Simulation summary

| Compound | Space group | Case | Method | Remark | Substitution energy E_sub [eV] |
|---|---|---|---|---|---|
| monoclinic In₂Ga₄PAs₅ | Cm, monoclinic | Pb_In center (next to 2 As and 2 P), 1 in 6 | r2SCAN | - | 1.61 |
| Hf3N | R-3c | Ti substituting for Hf, 1 in 24 | LDA | doubtful: it includes the strain energy of another functional's geometry | 0.16 |
| InAl7N8 | Pm | As substituting for N (site 5 of 8), 1 in 16 | LAK | doubtful: it includes the strain energy of another functional's geometry | 5.92 |
| orthorhombic ordered Hf₀.₅Ti₀.₅Nb₃ | Cmmm, orthorhombic | Ta_Nb center (next to 2 Hf, 10 Nb and 2 Ti), 1 in 24 | PBEsol | - | 0.03 |